DFT results

With RPBE ΔSCF on r2SCAN+rVV10 geometries, we obtain for an In atom (in C2H6In; bonded to 2 C, and to O of the surface) of the adsorbed product of the step InMe3 → InMe2* + Me* on Ru(0001), with a quarter layer of O in hcp hollows (2×2) (coverage 0.99 per nm²) (remark: not checked against measurements; the product may have lower forms) a core-level In 3d5/2 binding-energy shift (relative to In bonded to 3 C in gaseous InMe3, after adding the adsorbate-free surface's work function) of 0.00 eV. With r2SCAN ΔSCF on r2SCAN+rVV10 geometries, we obtain for a surface In atom (bonded to 3 As, and to 2 O of the adsorbate; 2.4 Å below the adsorbate-free surface's top heavy atom) beside intact adsorbed RuO4 on In0.5Ga0.5As(110) (clean surface) (coverage 0.69 per nm²) (remark: its lab check passed, but had no case like this; the alloy is an ordered stand-in; a bond of the surface opens) a core-level In 3d5/2 binding-energy shift (relative to the substrate's own line) of 0.02 eV, an initial-state part of the In 3d5/2 shift (relative to the substrate's own line) of -0.23 eV and a final-state (screening) part of the In 3d5/2 shift (relative to the substrate's own line) of 0.25 eV. Calculations on a surface In atom (bonded to 4 O, and to F of the adsorbate; 1.0 Å below the adsorbate-free surface's top heavy atom) beside reacted F2 (split into 2 × F (on In)) on bare bixbyite In2O3(111) (coverage 0.56 per nm²) with PBEsol ΔSCF on r2SCAN+rVV10 geometries (remark: its lab check passed, but had no case like this; other products may be lower) yield a core-level In 3d5/2 binding-energy shift (relative to the substrate's own line) of 0.78 eV. Calculations on an In atom (bonded to O of the surface) of adsorbed InCp (with a ligand detached from its metal) on bare amorphous InGaZnO4 (coverage 0.86 per nm²) with r2SCAN ΔSCF on r2SCAN+rVV10 geometries (remark: its lab check passed, but had no case like this; one small patch, and a learned potential made the glass; partly dissociated, with a bond stretched by over 18%) yield a core-level In 3d5/2 binding-energy shift (relative to the substrate's own line) of 0.63 eV, an initial-state part of the In 3d5/2 shift (relative to the substrate's own line) of 0.44 eV and a final-state (screening) part of the In 3d5/2 shift (relative to the substrate's own line) of 0.19 eV. Calculations on an In atom (bonded to 3 Cl, and to 2 O of the surface) of intact adsorbed InCl3 on OH-terminated amorphous HfO2 (6.7 OH nm⁻²) (coverage 0.84 per nm²) with HSE06 ΔSCF on r2SCAN+rVV10 geometries (remark: not checked against measurements; one small patch, and a learned potential made the glass) yield a core-level In 3d5/2 binding-energy shift (relative to In bonded to 3 Cl in gaseous InCl3) of -3.12 eV. With r2SCAN ΔSCF on r2SCAN+rVV10 geometries, we obtain for an In atom (bonded to 3 Co of the surface) of reacted InCl3 (split into In (on Co) and 3 × Cl (on Co)) on bare (0001)-oriented cobalt surface (coverage 1.19 per nm²) (remark: not checked against measurements; other products may be lower) a core-level In 3d5/2 binding-energy shift (relative to In bonded to 3 Cl in gaseous InCl3, after adding the adsorbate-free surface's work function) of -4.39 eV, an initial-state part of the In 3d5/2 shift (relative to In bonded to 3 Cl in gaseous InCl3, after adding the adsorbate-free surface's work function) of -1.15 eV and a final-state (screening) part of the In 3d5/2 shift (relative to In bonded to 3 Cl in gaseous InCl3, after adding the adsorbate-free surface's work function) of -3.24 eV. With HSE06 ΔSCF on r2SCAN+rVV10 geometries, we obtain for a surface In atom (bonded to 3 As, and to N of the adsorbate; 0.3 Å below the adsorbate-free surface's top heavy atom; one of 2 alike) beside the adsorbed product of the step N2H4 → NHNH2* + H* (N2H4 dissociates at a bond to H) on InAs(110) (clean surface) (coverage 0.64 per nm²) (remark: its lab check passed, but had no case like this; the product may have lower forms) a core-level In 3d5/2 binding-energy shift (relative to the substrate's own line) of -0.03 eV.